Computed values

| compound | space group | case | functional | remark | result |
|---|---|---|---|---|---|
| CoSi$_{2}$ | Fm$\bar{3}$m | - | r2SCAN + defect scattering theory | not checked against measurements | residual resistivity per at.% of excess Co (dilute limit, with interstitial Co as the compensating defect) 7.53 μΩ cm; residual resistivity per at.% of excess Si (dilute limit, with Si on Co's site as the compensating defect) 7.26 μΩ cm |
| Si(100)-(2×1) with Cl-Si-Si-Cl surface dimers (one Cl per dimer atom) | - | reaction Cl* + SiH3Me → H* + SiH2MeCl (SiH3Me = methylsilane), 1.18 nm² cell | HSE06-D3(BJ)//r2SCAN+rVV10 | r2SCAN+rVV10 missed its lab check on barriers | activation barrier (from the adsorbed state) 1.44 eV; transition-state energy (relative to the separated reactants) 1.21 eV |
| the aqueous cleavage of the Si-Ge bond of SiH2(GeH3)-GeH3 (a cluster model of SiGe) by F⁻ with NH4⁺ | - | 3 further explicit waters, etchant at 1 mol/L, its parts already together, direct path with no adduct | ωB97M-V/SMD//B3LYP-D4 | this method missed its lab check; the change with temperature is unreliable; rough, as its top isn't a saddle; a lower path may exist; ωB97M-V's barriers for Ge and SiGe are far above those from measured etch rates | Gibbs energy barrier at 80 °C (largest rise from the reactants or any minimum reached first) 98.0 kJ/mol; log10 of the Eyring rate per bond in s⁻¹ (80 °C, 1 mol/L of preassociated etchant) -1.6 |
| InGaZnO$_{4}$ in a low-density amorphous state at 4.75 g/cm³ | - | 24 In atoms, defect-free, quenched sample 2 | r²SCAN | not checked against measurements; a learned potential made the glass | mean initial-state In 1s binding-energy shift (of the 4 bonded to 4 O, relative to the mean of all) 0.11 eV; mean initial-state In 1s binding-energy shift (of the 15 bonded to 5 O, relative to the mean of all) -0.01 eV; mean initial-state In 1s binding-energy shift (of the 5 bonded to 6 O, relative to the mean of all) -0.05 eV |
| the gas-phase dissociative ionization e⁻ + GaF3(C2H4) → GaF2(C2H4) + F⁺ + 2 e⁻ | - | - | CCSD(T)//ωB97X-D3(BJ) | not checked against measurements | thermochemical threshold energy at 0 K 22.71 eV |
| CaPd2Ge2 | I4/mmm | r2SCAN structure | HSE | - | mean Fermi velocity 7.99 ×10⁵ m/s |
| Ti(NH2)I4(a) → TiI4(a) + NH2(a), TiN(100), N/Ti termination | - | - | harmonic transition-state theory on rev-vdW-DF2 | this method missed its lab check on barriers; an adsorbed state has a lower form, perhaps behind a barrier; a lower minimum than the products' lies just after the saddle | log10 of the backward rate constant in s⁻¹ (300 °C, per site at unit coverages) 13.1 |
| α-PbO$_{2}$-type (TiO$_{2}$)_8 cell with La occupying 1 and Ta occupying 1 of the Ti positions | - | lowest arrangement found, stress-free, space group C2 | HSE06 on r2SCAN+rVV10 geometries | not checked against measurements; the α-PbO2-type cell is partly reconstructed; the α-PbO2-type cell's phonons weren't tested | calculated band gap 4.06 eV |
| gas-phase activation of SiH$_{2}$Cl$_{2}$ by Ru(tmm)(CO)$_{2}$ leading to the oxidative addition product RuH(SiHCl$_{2}$)(tmm)(CO)$_{2}$ | - | tmm: trimethylenemethane | PBE0-D3(BJ)//ωB97X-D3(BJ) | the same calculation in ωB97M-V missed its lab check on transition metals' reaction enthalpies; a species has a lower, rearranged form; the bond is only partly broken in the product | reaction enthalpy at 298 K -134.7 kJ/mol |
| CCCCC(ads) → CCC(ads) + C2(ads) on Ir(111) | - | - | harmonic transition-state theory on RPBE//rev-vdW-DF2 | - | log10 of the forward rate constant in s⁻¹ (200 °C) -5.2; log10 of the forward rate constant in s⁻¹ (300 °C) -2.1; log10 of the forward rate constant in s⁻¹ (400 °C) 0.1; log10 of the backward rate constant in s⁻¹ (300 °C, per site at unit coverages) 2.0 |
| polar Pca2₁ Hf$_{0.5}$Zr$_{0.5}$O$_{2}$ with cation-site fractions of 3.12% Gd and 3.12% Ta | - | stress-free, one quasi-random Hf15Zr15GdTaO64 cell, uniform polarization reversal through the tetragonal structure | HSE06 on r2SCAN+rVV10 geometries | not checked against measurements | switching barrier 54.5 meV per formula unit |
| ZnSe | F$\bar{4}$3m | perfect 60° dislocation, Burgers vector 1/2⟨110⟩, line along ⟨110⟩, glide plane (111), lowest core structure found, dipole array with cores 19 Å apart | r²SCAN | the same calculation in HSE06 missed its lab check; the cell has little or no gap, so it may not be converged; bands overlap or are partly filled | highest filled level above the bulk valence band (over both cores, with a bulk gap of 1.88 eV) 0.28 eV; lowest empty level above the bulk valence band (over both cores, with a bulk gap of 1.88 eV) 0.27 eV |